First-principles data

Crystal	System	Theory	Remark	Intrinsic E_c from the steepest slope of the path (forward) [MV/cm]	Ideal coercive field from the steepest point of the switching energy profile, backward [MV/cm]
polar orthorhombic (Pca21) HfO2 with Nd on 6.25% of the cation sites and compensating vacancies on 1.56% of the O sites	(001) film at -2% biaxial strain, one quasi-random Hf30Nd2O63 cell, uniform polarization reversal with the polar and spacer layers swapping roles	DFT (LDA)	the same calculation in r2SCAN+rVV10 missed its lab check; real films switch at far lower fields	14.5	6.7
polar Pca2₁ HfO2 with cation-site fractions of 9.38% Y and 9.38% V	unstressed, one Hf26Y3V3O64 SQS, uniform polarization inversion, SA-type oxygen displacement across the cation planes, Pbcm structure on the path	DFT-PBEsol	the same calculation in r2SCAN+rVV10 missed its lab check; real films switch at far lower fields	14.0	13.8
polar Pca2₁ ZrO2 with cation-site fractions of 6.25% Sr and 6.25% W	σ = 0, one Zr28Sr2W2O64 SQS supercell, coherent polarization reversal with polar/spacer layer exchange	DFT (r2SCAN)	the same calculation in r2SCAN+rVV10 missed its lab check; real films switch at far lower fields	4.5	6.6
Ho-doped polar orthorhombic HfO2 (Pca2₁) with Ho on 12.5% of cation sites and charge-compensating vacancies on 3.12% of O sites	σ = 0, one Hf28Ho4O62 SQS supercell, coherent polarization reversal with polar/spacer layer exchange	DFT (r2SCAN)	the same calculation in r2SCAN+rVV10 missed its lab check; real films switch at far lower fields	9.9	3.8
Er-doped polar orthorhombic Hf0.5Zr0.5O2 (Pca2₁) with Er on 6.25% of cation sites and charge-compensating vacancies on 1.56% of O sites	ε = +2% (biaxial), (001) film, Hf15Zr15Er2O63 SQS supercell, uniform P reversal, spacer and polar layers trading places	DFT (r2SCAN)	the same calculation in r2SCAN+rVV10 missed its lab check; probably an upper bound; real films switch at far lower fields	24.4	19.6
non-centrosymmetric orthorhombic Pca21 HfO2 co-substituted with N on 3.12% of the anion positions and F on 3.12% of the anion positions	Hf32O60N2F2 cell at zero stress, coherent polarization reversal via the tetragonal structure	DFT-PBEsol	the same calculation in r2SCAN+rVV10 missed its lab check; the tetragonal structure is distorted; real films switch at far lower fields	20.6	20.6
wurtzite AlN co-doped with Mg (16.7% of cation sites) and Zr (16.7% of cation sites)	(0001) film, 0% biaxial strain, Al32Mg8Zr8N48 SQS cell, homogeneous polarization switching via the h-BN-like structure	DFT (r2SCAN)	the same calculation in r2SCAN+rVV10 missed its lab check; real films switch at far lower fields	24.4	23.9
Mg-doped polar orthorhombic HfO2 (Pca2₁) with Mg on 6.25% of cation sites and charge-compensating vacancies on 3.12% of O sites	film orientation (111), biaxial strain -2%, one Hf30Mg2O62 SQS, switching path: uniform, via Pbcm, oxygen through the cation planes	DFT (r2SCAN)	the same calculation in r2SCAN+rVV10 missed its lab check; real films switch at far lower fields	24.7	17.6
Er-doped polar orthorhombic HfO2 (Pca2₁) with Er on 6.25% of cation sites and charge-compensating vacancies on 1.56% of O sites	ε = -2% (biaxial), (111) film, Hf30Er2O63 SQS supercell, uniform P reversal, spacer and polar layers trading places	DFT (LDA)	the same calculation in r2SCAN+rVV10 missed its lab check; real films switch at far lower fields	11.5	9.9
polar orthorhombic (Pca21) Hf0.5Zr0.5O2 with Mg on 6.25% of the cation sites and Nb on 12.5% of the cation sites	stress-free, one quasi-random Hf13Zr13Nb4Mg2O64 cell, uniform polarization reversal with oxygen crossing the cation planes, through Pbcm	DFT (r2SCAN)	the same calculation in r2SCAN+rVV10 missed its lab check; real films switch at far lower fields	15.9	17.7
Sc-doped polar orthorhombic Hf0.5Zr0.5O2 (Pca2₁) with Sc on 12.5% of cation sites and charge-compensating vacancies on 3.12% of O sites	ε = 0% (biaxial), (111) film, Hf14Zr14Sc4O62 SQS supercell, uniform P reversal, spacer and polar layers trading places	DFT (r2SCAN)	the same calculation in r2SCAN+rVV10 missed its lab check; real films switch at far lower fields	6.6	4.3
La-doped polar orthorhombic HfO2 (Pca2₁) with La on 6.25% of cation sites and charge-compensating vacancies on 1.56% of O sites	film orientation (001), biaxial strain -1%, one Hf30La2O63 SQS, switching path: uniform, via Pbcm, oxygen through the cation planes	DFT (LDA)	the same calculation in r2SCAN+rVV10 missed its lab check; real films switch at far lower fields	19.3	18.5
cerium-doped ZrO2 in the polar Pca2_1 phase, Ce on 12.5% of cation sites	ε = 0% (biaxial), (001) film, Zr28Ce4O64 SQS supercell, uniform P reversal, spacer and polar layers trading places	DFT-PBEsol	the same calculation in r2SCAN+rVV10 missed its lab check; real films switch at far lower fields	6.3	5.6
wurtzite-type GaN with indium substituted on 16.7% of the cation sites	(0001) film, -2% biaxial strain, Ga40In8N48 SQS cell, homogeneous polarization switching via the h-BN-like structure	DFT (LDA)	the same calculation in r2SCAN+rVV10 missed its lab check; real films switch at far lower fields	53.1	53.4
Cr-doped polar orthorhombic HfO2 (Pca2₁) with Cr on 12.5% of cation sites and charge-compensating vacancies on 3.12% of O sites	unstressed, one Hf28Cr4O62 SQS, uniform polarization inversion, SA-type oxygen displacement across the cation planes, Pbcm structure on the path	r2SCAN+rVV10	this method missed its lab check; includes an atom's hop to another site; real films switch at far lower fields	23.0	24.1
wurtzite AlN co-doped with Zn (16.7% of cation sites) and Si (16.7% of cation sites)	(0001) film, -1% biaxial strain, Al32Zn8Si8N48 SQS cell, homogeneous polarization switching via the h-BN-like structure	DFT (r2SCAN)	the same calculation in r2SCAN+rVV10 missed its lab check; real films switch at far lower fields	48.1	49.1
polar orthorhombic (Pca21) ZrO2 with uncompensated vacancies on 3.12% of the O sites	(111) film at +2% biaxial strain, Zr32O62 cell, uniform polarization reversal with oxygen crossing the cation planes, through Pbcm	DFT-PBEsol	the same calculation in r2SCAN+rVV10 missed its lab check; real films switch at far lower fields	14.6	14.5
wurtzite AlN co-doped with Ca (16.7% of cation sites) and Zr (16.7% of cation sites)	(0001) film, +2% biaxial strain, Al32Ca8Zr8N48 SQS cell, homogeneous polarization switching via the h-BN-like structure	DFT (r2SCAN)	the same calculation in r2SCAN+rVV10 missed its lab check; real films switch at far lower fields	21.1	21.2
polar Pca2₁ ZrO2 with cation-site fractions of 3.12% Sr and 6.25% Nb	σ = 0, one Zr29Nb2SrO64 SQS supercell, coherent polarization reversal with polar/spacer layer exchange	r2SCAN+rVV10	this method missed its lab check; real films switch at far lower fields	8.9	8.7
Er-doped polar orthorhombic ZrO2 (Pca2₁) with Er on 6.25% of cation sites and charge-compensating vacancies on 1.56% of O sites	(111) thin film, in-plane biaxial strain 0%, one Zr30Er2O63 quasirandom supercell, homogeneous ferroelectric switching with the path passing through the tetragonal polymorph	DFT-PBEsol	the same calculation in r2SCAN+rVV10 missed its lab check; real films switch at far lower fields	7.5	6.4
polar orthorhombic (Pca21) HfO2 with Ti on 12.5% of the cation sites	(001) film at +2% biaxial strain, one quasi-random Hf28Ti4O64 cell, uniform polarization reversal with the polar and spacer layers swapping roles	DFT (LDA)	the same calculation in r2SCAN+rVV10 missed its lab check; real films switch at far lower fields	39.2	32.6
Sc-doped polar orthorhombic Hf0.25Zr0.75O2 (Pca2₁) with Sc on 12.5% of cation sites and charge-compensating vacancies on 3.12% of O sites	σ = 0, one Zr21Hf7Sc4O62 SQS supercell, coherent polarization reversal with polar/spacer layer exchange	DFT (r2SCAN)	the same calculation in r2SCAN+rVV10 missed its lab check; real films switch at far lower fields	6.7	2.7
wurtzite Al0.67Sc0.33N co-doped with Zn (2.08% of cation sites) and Hf (2.08% of cation sites)	zero stress, single Al30Sc16HfZnN48 SQS, homogeneous polarization switching via the nonpolar h-BN-like phase	DFT-PBEsol	the same calculation in r2SCAN+rVV10 missed its lab check; real films switch at far lower fields	7.8	6.9
ZrO2:(La,H) in the polar Pca2₁ phase, 6.25% cation-site La and 3.12% anion-site H	zero stress, one Zr30La2O62H2 SQS supercell, coherent switching path through the t-phase	DFT (r2SCAN)	the same calculation in r2SCAN+rVV10 missed its lab check; real films switch at far lower fields	9.5	5.0